According to SevenNet-0 (machine-learned potential), Ti₅S₈ in C2/m has a volume of 18.2 Å³ per atom.
According to PBEsol, a two-dimensional crystal of LiBiBr₄ has an ionization potential of 6.97 eV.